Computed values

PBEsol run on CNSc4Se2 [No. 10] finished: density of states within about 0.4 eV of the Fermi level = 0.273 states/eV per atom
r2SCAN run on Sr2BiF2 [I4/mmm], neutral Bi vacancy, 25-atom cell finished: density of states within about 0.4 eV of the Fermi level = 0.213 states/eV per atom
PBEsol run on AuSiY, (001) film, approximately 12 Å thick, indexed in the ordered unit cell, with Gd on the outermost Y sites finished: density of states within about 0.2 eV of the Fermi level = 0.915 states/eV per atom, spin polarisation near the Fermi level = -29.92 %, largest spin moment on one atom = 6.908 μB
rVV10 run on Al6NiTi(010) surface [No. 12], film thickness 9.8 Å finished: density of states within about 0.2 eV of the Fermi level = 0.604 states/eV per atom
OFR2 run on Ta2NbW6Al3 [Immm] (remark: doubtful: it includes the strain energy of another functional's geometry) finished: formation energy = 0.13 eV/atom
HSE06 run on Al3AsGa3P5 [No. 1] finished: shear modulus (Hill average) = 52.34 GPa, Young's modulus (Hill average) = 130.7 GPa, energy of mixing from Ga6P5As and Al6P5As in the C2 structure = 2.904 meV/atom, Poisson's ratio (Hill average) = 0.248, Vickers hardness (empirical estimate) = 7.903 GPa, longitudinal speed of sound in a polycrystal = 6.734 km/s
DD-r²SCANH run on PdRb2SSe [No. 36], neutral vacant Rb site (9-fold site), 30-atom simulation cell finished: calculated widest gap near the Fermi level = 1.608 eV, largest spin moment on one atom = 0.224 μB
r2SCAN run on Ga3RhSc4, (110) film, approximately 9 Å thick finished: calculated band gap = 0.00 eV
r2SCAN run on Co2MnSn [No. 225], Ag on the Mn site, 12.5% Ag substitution finished: density of states within about 0.4 eV of the Fermi level = 0.521 states/eV per atom, spin polarisation near the Fermi level = -8.42 %, net spin moment of the cell = 40.08 μB, largest spin moment on one atom = 3.527 μB
HSE06 run on Al2Ga6NP7 [No. 8], neutral Al interstitial, 48-atom simulation cell finished: calculated widest gap near the Fermi level = 0.265 eV, calculated gap between filled and empty levels = 0.000 eV, net spin moment of the cell = 1 μB, largest spin moment on one atom = 0.066 μB
r²SCAN+SOC run on AsIr2La2P3Ru2 [No. 5] finished: formation energy = -1.06 eV/atom
HSE06 run on O6SbSr2Y [No. 148] finished: calculated widest gap near the Fermi level = 5.716 eV, calculated gap between filled and empty levels = 5.716 eV
MACE-MPA-0 (machine-learned potential) run on Co2Ni2Sn6Y [No. 42] finished: volume = 19.3 Å³/atom
r²SCAN+D3(BJ) run on MgSe3Zn2(100) surface [No. 119], film thickness 6.1 Å finished: surface energy = 0.62 J/m2
r2SCAN run on HfPtNiZn [I-4m2], neutral Hf-on-Pt antisite, 32-atom cell, from the pure elements finished: formation energy = 3.17 eV
SCAN+rVV10 run on PtNiCu2Al6 [Cm], Ir substituting for Pt, 1 in 4 finished: density of states within about 0.4 eV of the Fermi level = 0.215 states/eV per atom
HISS run on InLa3Mg2(110) surface [No. 123], film thickness 8.3 Å finished: work function = 3.29 eV
r2SCAN run on Ge4NiPt3Ti4 [No. 215] finished: transverse speed of sound in a polycrystal = 2.809 km/s, elastic Debye temperature = 364.5 K
r²SCAN+rVV10 run on BaGa3Ni(100) surface [No. 107], film thickness 4.4 Å finished: work function = 3.08 eV
PET-OMat-S (machine-learned potential) run on Fe2Ni7 [P-31m], neutral Ni-on-Fe antisite, 27-atom cell, Ni-rich finished: formation energy = -0.27 eV
LDA run on BiIn3Te6 [No. 11] (remark: doubtful: it includes the strain energy of another functional's geometry) finished: formation energy = -0.21 eV/atom
LDA run on TiSi [Cmmm], (010) surface, 10.3 Å film finished: work function = 3.89 eV
AM05 run on Al2InZn2, (100) film, approximately 10 Å thick, indexed in the ordered unit cell, with Mg on the outermost In sites (remark: doubtful) finished: density of states within about 0.2 eV of the Fermi level = 0.472 states/eV per atom
r2SCAN run on C3Nb2Zr [No. 71], neutral N interstitial, 30-atom simulation cell finished: largest shift of a host atom = 0.426 Å